First-principles data

LAK on r2SCAN geometries gives GaAs (F-43m) at a substitutional Sn doping level of 3.4×10²⁰ cm⁻³ (As-site dopant fraction x = 1.56%) (periodic dopants in the neutral charge state, lattice vectors of the r2SCAN-relaxed undoped host, spin-orbit effects omitted) (remark: not checked against measurements; its carriers are neither clearly free nor bound; the valence band edge is ill-defined) an Ev(doped) − Ev(undoped) for the lowest sublevel of the split edge of -0.258 eV, a spectral weight w of the lowest-lying state split from the VB edge of 31 %, a doping-induced shift of the second-lowest sublevel of the split valence band edge of 0.195 eV and a spectral weight carried by the second-lowest component of the split valence band maximum of 67 %.
DD-PBE0 on HSE06 geometries gives O on As's site next to S on As's site in zinc-blende GaAs (F-43m) (charge +1, spin 1/2, about Cs symmetry, nucleus: As with 4 Ga at 2.45 to 2.46 Å, 6.23 Å from the atom with the most spin, mean of 2 alike) (remark: this charge is never the stable one) a ∫(ρ↑ − ρ↓) dV over the atom's Voronoi cell of 0.019 electrons.
hybrid DFT (HSE06) predicts that Co on Ti's site in anatase TiO2 (I41/amd) (charge +1, spin 1, about Cs symmetry, nucleus: O with 3 Ti at 1.92 to 1.99 Å, 4.22 Å from the atom with the most spin, mean of 2 alike) (remark: a lower, rearranged state exists) has a ¹⁷O HFC principal value Aii (lowest in magnitude) of -0.69 MHz, a ¹⁷O principal hyperfine coupling constant (middle by magnitude) of -0.74 MHz, a ¹⁷O HFC principal value Aii (greatest in magnitude) of -8.01 MHz and a core spin-polarisation contribution to A_iso(¹⁷O) of 1.91 MHz.
PBEsol + non-self-consistent spin-orbit coupling on rescaled r2SCAN geometries gives a self-supporting film (orientation (001), thickness 3.12 nm) of WSi2 (I4/mmm, no. 139) ([010] transport at 300 K, 24 atomic layers, two Si-terminated surfaces with an as-cut outer Si–W interlayer distance of 1.29 Å) (remark: not checked against measurements) a ballistic conductance divided by width (Gb/W) of 8.44 G₀/nm, a ballistic conductance normalised to cross-sectional area of 0.210 ×10¹⁵ S/m², a ballistic G/A as a fraction of the bulk value of 1.60 and a conductivity relative to bulk at the same constant relaxation time of 1.10.
transition-state theory on rev-vdW-DF2//r2SCAN+rVV10 predicts that the reaction Si2H6(g) + H* → Si2H5* + H2(g) (exchange with a surface group; the molecule's Si atom gives one of its own H atoms to the leaving group, and takes the surface's) at a surface Sn atom next to Ge on H-covered Ge(001)-2×1 (2.56 nm² cell) (remark: not checked against measurements) has a log10 of the gas-surface reaction rate in s⁻¹ per free site at a reactant gas pressure of 1 Torr and 300 °C of -11.9, a log10 of the gas-surface reaction rate in s⁻¹ per free site at a reactant gas pressure of 1 Torr and 400 °C of -9.6, a log10 of the gas-surface reaction rate in s⁻¹ per free site at a reactant gas pressure of 1 Torr and 500 °C of -7.8, a log10 of the rate constant in s⁻¹ from the adsorbed state at 300 °C of -3.6, a log10 of the rate constant in s⁻¹ from the adsorbed state at 400 °C of -1.0 and a log10 of the rate constant in s⁻¹ from the adsorbed state at 500 °C of 1.0.
DFT (r2SCAN) gives As replacing Si at the NiSi2(111)/TiN(111) coincidence interface (Si-terminated NiSi2, Ti-terminated TiN) (ground-state solute site, one solute per 0.88 nm² of interface, lattice-matched at 7:12 surface cells with a 10.9° twist, TiN strained by -2.8% and -2.8%) (remark: an idealized interface, with no sites tried inside the TiN) a minimum As-Ni distance from the solute of 2.38 angstrom, a minimum As-Ti distance from the solute of 2.61 angstrom, a minimum As-Si distance from the solute of 2.88 angstrom, a Q_Bader(As solute) of -0.81 e and a Voronoi cell volume of the As solute of 15.3 Å^3.
DFT (r2SCAN) gives an O atom (neighbours In at 2.11 Å (which has 5 O), In at 2.11 Å (5 O), In at 2.12 Å (5 O); 2.59 Å from the defect) at an O vacancy (charge +2; the missing O was bonded to 4 In; nearest metals In at 2.3 Å, In at 2.5 Å, In at 2.6 Å, Zn at 3.2 Å and In at 3.4 Å) in a-In–Ga–Zn–O with cation ratio In:Ga:Zn = 4:2:3 (remark: not checked against measurements; a learned potential made the glass; without the cell's charged background, about 0.2 eV higher per unit of positive charge; with the core hole its sign may differ) a ΔEB(O 1s, initial state) with respect to the pristine-film O average of -0.03 eV and an initial-state chemical shift of the O 1s XPS binding energy from the same atom's defect-free value of 0.37 eV.
ωB97X-D3(BJ) predicts that gaseous MnCp(CO)(N2)⁺ (sextet, cation of: carbonyl(cyclopentadienyl)(dinitrogen)manganese) (remark: a ground state's spin is unsure) has an energy of zero-point vibrations of 2.676 eV.
PBEsol on HSE06 geometries predicts that a hydrogen interstitial paired with nitrogen at the oxygen position (H_i–N_O) in hexagonal La2O3 (charge -1, spin 1/2, on the O site with 6 La at a mean 2.73 Å, about C3v symmetry, nucleus: H with 1 N at 1.05 Å and 3 La at 2.38 Å, part of the defect and with the most spin) (remark: this charge is never the stable one) has a ¹H isotropic hyperfine coupling constant of 8.69 MHz, a ¹H anisotropic hyperfine constant b (A∥ = a + 2b) of 8.11 MHz and a ∫(ρ↑ − ρ↓) dV over the atom's Voronoi cell of 0.159 electrons.
hybrid DFT (HSE06) gives an O vacancy with added N near the interface of Al2O3 on 4H-SiC(0001) (0.8 Å into the amorphous Al2O3 from interface 1, the Si face, (0001), of 4H-SiC against Al2O3) (remark: one site in one model; this method missed its lab check) an isotropic 14N hyperfine parameter at the most spin-polarized atom in charge state 0 of 30.2 MHz.
LAK on r2SCAN geometries gives an O atom (bonded to 1 Ga and 2 Zn; 2.99 Å from the defect) at interstitial H (charge -1; as a hydroxyl; nearest metals Ga at 2.3 Å, Zn at 2.4 Å, Zn at 2.6 Å, Zn at 2.7 Å and Zn at 2.9 Å) in amorphous gallium zinc oxide with an atomic Ga:Zn ratio of 1:1 (remark: such values missed their lab check; a learned potential made the glass; metals trap two of the electrons; the sign means little, as η is near 1) a C_Q(¹⁷O) of -3.93 MHz.
harmonic transition-state theory on r2SCAN+rVV10//rev-vdW-DF2 predicts that the reaction Si3H8* → SiH3SiHSiH3* + H* on Si-terminated IrSi(011) (axes b < a < c) precovered with 2.5 CH2CHCH2 per nm² (simulation cell of 1.57 nm² in the surface plane) (remark: the same calculation in rev-vdW-DF2 missed its lab check on clean surfaces' barriers; the layer rearranges into a higher form than its reference, and a lower one may exist) has a log₁₀ of the reaction probability per gas-surface collision at 300 °C, without blocking by the layer of -8.0.
rev-vdW-DF2 gives MoCl5* → MoCl4* + Cl* on Mo(321) precovered with 5.4 Si/nm² (simulation cell of 1.11 nm² in the surface plane) a Mo-Cl separation at the saddle point for the dissociating bond of 2.91 angstrom, an absolute value of the transition-state imaginary frequency, frozen slab of 28 cm^-1, a Bader charge on the adsorbate in the transition state (net) of -1.60 e and a ΔZPE‡ (forward) of -0.01 eV.
r2SCAN with semicore states predicts that a Zn atom (bonded to 4 O at 1.91 to 2.03 Å) (the higher in coupling of 2 such) in amorphous gallium zinc oxide with an atomic Ga:Zn ratio of 2:1 (quenched structure 4, no defects) (remark: such values missed their lab check; a learned potential made the glass) has an electric quadrupole interaction constant C_Q(⁶⁷Zn) of 24.4 MHz.
rev-vdW-DF2 predicts that an ordered monolayer of the thiol C11H25NS (R-SH → RS* + ½ H2, R = 11-aminoundecyl) on bare Ir(111) (5.24 molecules per nm², 1 per cell) (remark: this kind of calculation missed its lab check; such changes were mostly too negative) has a work-function modification Δϕ due to the coating of -2.67 eV.
r2SCAN on r2SCAN+rVV10 geometries predicts that an unsupported (101) nanosheet comprising 6 cationic layers of t-HfO2 (P42/nmc) (indexed on a 3.6 × 3.6 × 5.2 Å cell, with 2 H2O taken up on each face, doped with 1 Al for Hf and 1 interstitial H per 45 Å² cell, dopants in the middle layers) (remark: not checked against measurements; the doped film is only metastable; sensitive to the arrangement of H; its sign can depend on which middle layer the dopants took) has a vacuum-level shift on doping at the face where the level was initially higher minus that at the face where it was initially lower of 0.20 eV.
HSE06-D3(BJ)//r2SCAN+rVV10 predicts that the reaction Y-O-H* + SiMe3(NMe2) → Y-O-SiMe3* + HNMe2 (next cycle's ligand exchange; following O-H* + YCp3 → O-Y(C5H5)2* + CpH and then O-Y(C5H5)2* + H2O → O-Y(C5H5)(OH)* + CpH and then O-Y(C5H5)(OH)* + H2O → O-Y(OH)2* + CpH; the grafted Y is bonded to three O and one OH of the surface) on α-cristobalite SiO2(101) slab with 4.9 single Si–OH groups per square nanometer of surface (periodic cell with a 1.63 nm² cross section) (remark: r2SCAN+rVV10 missed its lab check on barriers; a barrierless path may exist; a surface group had already gained or lost an atom, unlike in the equation; the reference surface relaxed to a lower form; the starting fragment isn't quite the equation's) has an activation energy from the adsorbed state of 1.41 eV, an energy of the transition state with respect to the infinitely separated reactants of 0.57 eV, an E(TS) − E(adsorbed products) of 1.89 eV and an overall barrier for reaction and desorption, taken as the largest uphill energy difference from any earlier to any later state of 1.41 eV.
rev-vdW-DF2 gives an ordered monolayer of the carboxylic acid C12H24O3 (R-COOH → RCOO* + ½ H2, R = 11-hydroxyundecyl) on bare Al(111) (4.15 molecules per nm², 2 per cell) (remark: not checked against measurements; a thicker slab binds a little more weakly) a monolayer formation energy per molecule from the uncoated substrate and the vapor (negative values favorable) of -2.69 eV and a reaction energy per unit area relative to the uncoated surface and gas-phase molecules (negative = favorable) of -11.2 eV/nm².
DFT (r2SCAN) gives Zr replacing Al at the (101)[010] STGB in θ-CuAl2 (solute coverage of one atom per 0.92 nm²) (remark: not checked against measurements; a lower structure of the clean boundary exists) a lowest segregation energy, referenced to a substitutional site in bulk CuAl2 (negative values favour segregation) of -0.22 eV.
HISS gives a vacant O site near the interface of the Al2O3/SiO2 stack on the (001) face of Si (1.4 Å into the amorphous SiO2 from interface 4, the lower (001) face of Si against SiO2, at a site bonded to 2 Si, Fermi level at the VBM of Si, against O2 molecules) (remark: one site in one model; not checked against measurements) a ΔEf, charge state +1 of 6.56 eV, a ΔEf, charge state 0 of 6.37 eV and a ΔEf, charge state -1 of 8.13 eV.
DFT (r2SCAN) predicts that the O atom (of those within 4 Å) whose 1s level changes most at an O vacancy holding one H (charge +1) in amorphous In-Ga-Zn oxide (In:Ga:Zn = 1:3:6) (remark: such values missed their lab check; a learned potential made the glass; some sites include a lasting rearrangement of the glass) has a mean absolute nuclear quadrupole coupling constant C_Q of oxygen-17 across 24 sites of 3.82 MHz, a smallest absolute ¹⁷O quadrupole coupling constant C_Q among 24 sites of 1.82 MHz, a maximum magnitude of the ¹⁷O quadrupolar coupling constant C_Q over 24 sites of 5.90 MHz, a 1σ spread in the magnitude of C_Q(¹⁷O) across 24 sites of 1.32 MHz, a mean absolute nuclear quadrupole coupling constant C_Q of oxygen-17 across the 4 sites bonded to 2 gallium and 1 zinc neighbours of 4.94 MHz and a mean absolute nuclear quadrupole coupling constant C_Q of oxygen-17 across the 5 sites bonded to 1 gallium and 2 zinc neighbours of 4.89 MHz.
DFT (r2SCAN) gives an O atom (bonded to 1 In, 1 Ga and 1 Zn; 1.82 Å from the defect) at interstitial H (charge +1; as a hydroxyl; nearest metals In at 2.4 Å, Zn at 2.6 Å, In at 2.6 Å, In at 2.9 Å and Ga at 3.0 Å) in a-In–Ga–Zn–O with cation ratio In:Ga:Zn = 3:1:1 (remark: not checked against measurements; a learned potential made the glass; without the cell's charged background, about 0.2 eV higher per unit of positive charge; with the core hole its sign may differ) a ΔEB(O 1s, initial state) with respect to the pristine-film O average of -0.10 eV and an initial-state chemical shift of the O 1s XPS binding energy from the same atom's defect-free value of 0.17 eV.
hybrid DFT (HSE06) predicts that Zr on Bi's site in rhombohedral Bi2Se3 (R-3m) (remark: a further charge may be stable; this method missed its lab check) has an upper limit of the stable charge-state range of 1 e and a lowest stable net charge of 0.00 e.
ωB97M-V/C-PCM//B3LYP-D4 predicts that Ge-Ge bond cleavage by F⁻ in the germanium cluster model Ge(GeH3)(OH)2-GeH3 in water (1 extra explicit H2O, 1 M etchant, associative mechanism) (remark: this method missed its lab check; with so few waters the separated reactants lie too high, so the etchant seems too reactive) has a Gibbs free energy of the reactant complex relative to the separated reactants at 25 °C of -7.9 kJ mol⁻¹, a relative Gibbs energy of TS1 (Ge-F formation, 25 °C, separated reactants taken as zero) of 11.2 kJ mol⁻¹, a relative free energy ΔG of the adduct IM1 at 25 °C (separated reactants taken as zero) of -0.4 kJ mol⁻¹, a Gibbs free energy of TS2 (Ge–Ge bond cleavage) relative to the separated reactants at 25 °C of 51.2 kJ mol⁻¹, a Gibbs free energy change at 25 °C from the separated reactants to the second intermediate, with the bond broken and a new group bonded to the central atom of 47.2 kJ mol⁻¹ and a free energy of the H-transfer transition state TS3 relative to the isolated reactants at 25 °C of 70.6 kJ mol⁻¹.